Calculated properties

LDA gives fluorite-type nickel disilicide a density of states within about 0.4 eV of the Fermi level of 0.283 states/eV per atom. r²SCAN gives N substituting for O (next to 2 Ru and 1 W) in WRuO4 (P-421m) (1 in 16) a density of states within about 0.4 eV of the Fermi level of 0.224 states/eV per atom. LDA predicts that a neutral H_i center in rock salt scandium nitride (Fm-3m) (32 atoms per supercell) has a density of states within about 0.4 eV of the Fermi level of 0.068 states/eV per atom. GFN1-xTB (tight binding) predicts that a Sb_Ge center (next to 1 C) in trigonal Ge2SiC (P3m1) (1/18 substitution) has a density of states within about 0.4 eV of the Fermi level of 0.205 states/eV per atom. r²SCAN gives Hf3W3C5N (P31m) a density of states within about 0.4 eV of the Fermi level of 0.470 states/eV per atom and an energy of mixing from HfWN2 and HfWC2 in the P-6m2 structure of -31.34 meV/atom. revTPSS predicts that FeAl6 (Cmcm) has a density of states within about 0.4 eV of the Fermi level of 0.333 states/eV per atom. GGA-PBEsol predicts that orthorhombic CoFeB (Ima2) (subjected to +1.5% equibiaxial strain parallel to (001), a {100} plane of the underlying tetragonal lattice) has a density of states within about 0.4 eV of the Fermi level of 0.816 states/eV per atom, a spin polarisation near the Fermi level of -32.04 % and a largest spin moment on one atom of 1.937 μB. r²SCAN gives a S_N center in trigonal NbTaCN (P3m1) (1/9 substitution) a density of states within about 0.4 eV of the Fermi level of 0.459 states/eV per atom. r2SCAN+D4 gives a Hg_Tl center in cubic TlMg2Ba (Fm-3m) (1/8 substitution) a density of states within about 0.4 eV of the Fermi level of 0.372 states/eV per atom. WC gives a neutral O_i center in trigonal Sn2GeSi (P3m1) (32 atoms per supercell) a density of states within about 0.4 eV of the Fermi level of 0.118 states/eV per atom. GGA-PBE gives Ti2WMoSi4 (Pmm2) a density of states within about 0.4 eV of the Fermi level of 0.465 states/eV per atom. r²SCAN predicts that a neutral B interstitial in MgAl2 (Cmmm) (36-atom cell) has a density of states within about 0.4 eV of the Fermi level of 0.362 states/eV per atom. vdW-DF-cx gives a Bi_Nb center in tetragonal NbTi2N3 (I4/mmm) (1/5 substitution) a density of states within about 0.4 eV of the Fermi level of 0.441 states/eV per atom. GGA-PBE gives orthorhombic Sr2LiGe3 (Pnnm) a density of states within about 0.4 eV of the Fermi level of 0.234 states/eV per atom. GGA-PBEsol predicts that a neutral W_Si center (site 1 of 2) in trigonal WSiC2 (P3m1) (32 atoms per supercell) has a density of states within about 0.4 eV of the Fermi level of 0.344 states/eV per atom. GGA-PBEsol gives a neutral V_Si center (site 3 of 5) in orthorhombic CSi7 (Amm2) (32 atoms per supercell) a density of states within about 0.4 eV of the Fermi level of 0.237 states/eV per atom. optB88-vdW gives Ti3SnS8 (P-3m1) a density of states within about 0.4 eV of the Fermi level of 0.208 states/eV per atom. vdW-DF-cx gives a neutral O_i center in tetragonal Ta4ZrC5 (I4/m) (30 atoms per supercell) a density of states within about 0.4 eV of the Fermi level of 0.279 states/eV per atom. PBE+D3 predicts that a neutral V_In center (3-fold site) in rhombohedral In2NAs (R3m) (biaxially strained by -2% in the (0001) plane (ordered-cell indices), supercell of 28 atoms) has a density of states within about 0.4 eV of the Fermi level of 0.229 states/eV per atom. LDA gives tetragonal TiTaN2 (P4/mmm) a density of states within about 0.4 eV of the Fermi level of 0.432 states/eV per atom. LAK predicts that an Al_Si center (site 3 of 5) in monoclinic SnSi5C3Ge3 (Pm) (doped with 20% aluminum) (remark: doubtful: the average over energy may be far from the value at the Fermi level itself, and can even change the other way) has a density of states within about 0.4 eV of the Fermi level of 0.069 states/eV per atom. GGA-PBE predicts that O substituting for N (next to 6 Nb) in TaNb2N3 (P-6m2) (16.7% O) (remark: doubtful) has a density of states within about 0.4 eV of the Fermi level of 0.245 states/eV per atom. GGA-PBEsol predicts that a neutral H_i center in rhombohedral HgSiN2 (R3m) (28 atoms per supercell) (remark: doubtful: the average over energy may be far from the value at the Fermi level itself, and can even change the other way) has a density of states within about 0.4 eV of the Fermi level of 0.115 states/eV per atom. r2SCAN+SOC gives a neutral Zn-on-Pt antisite in Pt2ZnAg (P4/mmm) (32-atom cell) a density of states within about 0.4 eV of the Fermi level of 0.366 states/eV per atom. PBE+D3(BJ) gives monoclinic MoRe3S5Se3 (Pm) a density of states within about 0.4 eV of the Fermi level of 0.364 states/eV per atom. r2SCAN+SOC gives C15 Al2Sc (remark: doubtful) a density of states within about 0.4 eV of the Fermi level of 0.500 states/eV per atom. r²SCAN gives trigonal Ga4N3P (P3m1) a density of states within about 0.4 eV of the Fermi level of 0.045 states/eV per atom. GGA-PBE predicts that a neutral Tl_Cr center in tetragonal TlCr2 (I4/mmm) (27 atoms per supercell) has a density of states within about 0.4 eV of the Fermi level of 0.917 states/eV per atom. GGA-PBE predicts that rhombohedral In7Al2Ni6 (R3) has a density of states within about 0.4 eV of the Fermi level of 0.350 states/eV per atom and an energy of mixing from Ni2In3 and Ni2Al3 in the P-3m1 structure of 46.97 meV/atom. GGA-PBE gives a neutral Hg_Sn center in tetragonal SnHgMg6 (P4/mmm) (32 atoms per supercell) a density of states within about 0.4 eV of the Fermi level of 0.395 states/eV per atom. r²SCAN predicts that trigonal Hg2Pt3PdTe6 (P-3m1) has a density of states within about 0.4 eV of the Fermi level of 0.248 states/eV per atom and an energy of mixing from Pt2HgTe3 and Pd2HgTe3 in the P-3m1 structure of 5.012 meV/atom. PBE+D3(BJ) gives Zr2S3Se (P3m1) a density of states within about 0.4 eV of the Fermi level of 0.259 states/eV per atom.